First-principles data

Ni4GeSi3 in Pm by DFT (r2SCAN) -> density ρ 6.64 g/cm^3, cohesive energy 4.97 eV/atom, density of states at the Fermi level 0.262 per eV per atom
monoclinic TaTi$_{2}$Cu$_{3}$O$_{8}$ in No. 5 by DFT (r2SCAN) -> elastic shear modulus 34 GPa, E 92 GPa
orthorhombic Cr$_{4}$B in No. 63 by DFT (r2SCAN) -> max. atomic moment 2.42 μB, net magnetization 0.00 T, magnitude of the spin polarization at the Fermi level 0.00 %
monoclinic HfMnLaO$_{5}$ in No. 9 by r2SCAN+U (remark: the magnetic order is undecided) -> max. atomic moment 3.59 μB, net magnetization 0.48 T, magnitude of the spin polarization at the Fermi level 100 %, energy of the lowest non-ferromagnetic order relative to the ferromagnetic state 0.0 meV per magnetic atom
rhombohedral Co$_{2}$Fe$_{3}$ in No. 166 by DFT (r2SCAN) -> max. atomic moment 3.00 μB, net magnetization 2.47 T, magnitude of the spin polarization at the Fermi level 38 %, energy of the lowest non-ferromagnetic order relative to the ferromagnetic state 231 meV per magnetic atom; vs lab value: Co0.4Fe0.6 (alloy): saturation magnetisation 2.45 T (film, electrodeposited with boron reducer, as deposited)
rhombohedral Rh$_{5}$Fe$_{3}$Si$_{2}$ in No. 166, double counting: fixed, bands: r2scan, kelvin: 600 by r2SCAN+DMFT at 600 K with a fixed double counting -> percentage of magnetic-ion-derived states at the poorer edge of the DMFT gap E$_{g}$, reported as 0 if E$_{g}$ is zero or set by a wide band 0.00 %, mean long-time local moment on iron in dynamical mean-field theory 2.80 μB
trigonal Na$_{2}$Mg$_{6}$C$_{7}$O$_{21}$ in No. 165 by hybrid DFT (HSE06) -> computed minimum direct band gap 7.19 eV, density ρ 2.93 g/cm^3, energy relative to competing phases 11 meV/atom
monoclinic Al$_{2}$BeAgLiS$_{5}$ in No. 4 by r2SCANh -> computed electronic band gap 4.15 eV
tetragonal MnIr$_{2}$Si in No. 139 by DFT (r2SCAN) -> magnetic moment per atom 0.00 μB/atom
tetragonal Rh$_{5}$Co$_{4}$Zr in No. 83 by DFT (r2SCAN) -> elastic shear modulus 84 GPa, E 223 GPa
YZrO2N in Ibca by DFT (r2SCAN) -> E$_{f}$ -3.08 eV/atom
rhombohedral Ga$_{3}$Co$_{7}$Cr$_{4}$(11$\bar{2}$0) surface in No. 166 by DFT (r2SCAN) -> vacuum work function 4.78 eV